1. the reaction CH2CO* → CH2C* + O* on Ru(0001): harmonic transition-state theory on r2SCAN+rVV10//rev-vdW-DF2 (remark: the same calculation in rev-vdW-DF2 missed its lab check on barriers) log10 of the forward rate constant in s⁻¹ (200 °C) 1.6, log10 of the forward rate constant in s⁻¹ (300 °C) 3.6, log10 of the forward rate constant in s⁻¹ (400 °C) 5.0, log10 of the backward rate constant in s⁻¹ (300 °C, per site at unit coverages) -7.0, log10 of the reaction probability per collision from the gas (300 °C) 0.0
2. reaction Sc(Me-amd)* → Sc* + Me-amd* on Sc/Si-terminated ScSi(010) (axes c < a < b), Me-amd: N,N'-dimethylacetamidinate: harmonic transition-state theory on optB88-vdW//rev-vdW-DF2 (remark: the same calculation in rev-vdW-DF2 missed its lab check on barriers; the program warned about an electronic state) log10 of the forward rate constant in s⁻¹ (200 °C) -1.8, log10 of the forward rate constant in s⁻¹ (300 °C) 0.8, log10 of the forward rate constant in s⁻¹ (400 °C) 2.6, log10 of the backward rate constant in s⁻¹ (300 °C, per site at unit coverages) 8.6
3. fragmentation of surface-bound CH3N(CH2)NH2 into surface-bound CH3NCH2 and NH2 on the (001) face of beta-Mo2N terminated by molybdenum and nitrogen: harmonic transition-state theory on optB88-vdW//rev-vdW-DF2 (remark: the same calculation in rev-vdW-DF2 missed its lab check on barriers) log10 of the forward rate constant in s⁻¹ (200 °C) 11.2, log10 of the forward rate constant in s⁻¹ (300 °C) 11.6, log10 of the forward rate constant in s⁻¹ (400 °C) 11.9, log10 of the backward rate constant in s⁻¹ (300 °C, per site at unit coverages) -6.9
4. step in which adsorbed NH3 and adsorbed Cl react to give adsorbed NH2 and adsorbed HCl on Mo(110): harmonic transition-state theory on r2SCAN+rVV10//rev-vdW-DF2 (remark: the same calculation in rev-vdW-DF2 missed its lab check on barriers; probably too high; only an estimate, as no saddle converged) log10 of the forward rate constant in s⁻¹ (200 °C, per site at unit coverages) -5.1, log10 of the forward rate constant in s⁻¹ (300 °C, per site at unit coverages) -1.8, log10 of the forward rate constant in s⁻¹ (400 °C, per site at unit coverages) 0.5, log10 of the backward rate constant in s⁻¹ (300 °C, per site at unit coverages) 11.9
5. dissociation of adsorbed cyclo[CH2CH2CH2CH2CHCH] into cyclo[CH2CH2CH2CHCHCH]* and H* on Cu(111): harmonic transition-state theory on RPBE//rev-vdW-DF2 (remark: the reactant is unbound in this method, so this means little) log10 of the forward rate constant in s⁻¹ (200 °C) -1.4, log10 of the forward rate constant in s⁻¹ (300 °C) 1.0, log10 of the forward rate constant in s⁻¹ (400 °C) 2.7
6. elementary step HCHO* + * → HCO* + H* on Rh(211): harmonic transition-state theory on RPBE//rev-vdW-DF2 log10 of the forward rate constant in s⁻¹ (200 °C) 11.5, log10 of the forward rate constant in s⁻¹ (300 °C) 11.8, log10 of the forward rate constant in s⁻¹ (400 °C) 12.0, log10 of the backward rate constant in s⁻¹ (300 °C, per site at unit coverages) 10.5, log10 of the reaction probability per collision from the gas (300 °C) 0.0
7. reaction Ru(cyclo[CCHCHCHCHCH])(chd)* → Ru(chd)* + cyclo[CCHCHCHCHCH]* on Al-terminated RuAl(100), chd: 1,3-cyclohexadiene: harmonic transition-state theory on RPBE//rev-vdW-DF2 (remark: the saddle has no imaginary mode on a rigid slab) log10 of the forward rate constant in s⁻¹ (200 °C) 3.5, log10 of the forward rate constant in s⁻¹ (300 °C) 5.1, log10 of the forward rate constant in s⁻¹ (400 °C) 6.2, log10 of the backward rate constant in s⁻¹ (300 °C, per site at unit coverages) 0.5
8. reaction Sc(cyclo[CCHCHCHCH])Cp2* → ScCp2* + cyclo[CCHCHCHCH]* on Al/Sc-terminated Al3Sc(111): harmonic transition-state theory on r2SCAN+rVV10//rev-vdW-DF2 (remark: the same calculation in rev-vdW-DF2 missed its lab check on barriers; the surface itself rearranges) log10 of the forward rate constant in s⁻¹ (200 °C) 4.2, log10 of the forward rate constant in s⁻¹ (300 °C) 5.6, log10 of the forward rate constant in s⁻¹ (400 °C) 6.6, log10 of the backward rate constant in s⁻¹ (300 °C, per site at unit coverages) 6.9
9. breakdown of Ir(CH2CHCH2)2(CH2CCH2) already adsorbed on iridium (211) into Ir(CH2CHCH2)2* and CH2CCH2*: harmonic transition-state theory on optB88-vdW//rev-vdW-DF2 (remark: the same calculation in rev-vdW-DF2 missed its lab check on barriers) log10 of the forward rate constant in s⁻¹ (200 °C) 12.0, log10 of the forward rate constant in s⁻¹ (300 °C) 12.2, log10 of the forward rate constant in s⁻¹ (400 °C) 12.3, log10 of the backward rate constant in s⁻¹ (300 °C, per site at unit coverages) 7.9
10. reaction Ni(dmap)2* → Ni(dmap)* + dmap* on Al/Ni-terminated NiAl(110), dmap: 1-dimethylamino-2-propoxide: harmonic transition-state theory on rev-vdW-DF2 (remark: this method missed its lab check on barriers; the barrier may be far too high, as the path may not begin at the reactant's lowest pose; DFT didn't follow the whole path) log10 of the forward rate constant in s⁻¹ (200 °C) 4.5, log10 of the forward rate constant in s⁻¹ (300 °C) 5.8, log10 of the forward rate constant in s⁻¹ (400 °C) 6.8, log10 of the backward rate constant in s⁻¹ (300 °C, per site at unit coverages) -6.3, log10 of the reaction probability per collision from the gas (300 °C) 0.0
11. the reaction SiClI2* → SiI2* + Cl* on Si-terminated PtSi(011) (axes b < a < c): harmonic transition-state theory on optB88-vdW//rev-vdW-DF2 (remark: the same calculation in rev-vdW-DF2 missed its lab check on barriers; a bond is so stretched that an adsorbate may be little more than its pieces; an earlier saddle may be higher; further bonds break past the saddle) log10 of the forward rate constant in s⁻¹ (200 °C) 12.1, log10 of the forward rate constant in s⁻¹ (300 °C) 12.2, log10 of the forward rate constant in s⁻¹ (400 °C) 12.3
12. reaction Ti(Cp)* → Ti(cyclo[CCHCHCHCH])* + H* on Si-terminated TiSi(210) (axes b < c < a): harmonic transition-state theory on RPBE//rev-vdW-DF2 (remark: the barrier may be too low, as DFT didn't follow the whole path) log10 of the forward rate constant in s⁻¹ (200 °C) 2.1, log10 of the forward rate constant in s⁻¹ (300 °C) 3.9, log10 of the forward rate constant in s⁻¹ (400 °C) 5.2, log10 of the backward rate constant in s⁻¹ (300 °C, per site at unit coverages) 8.9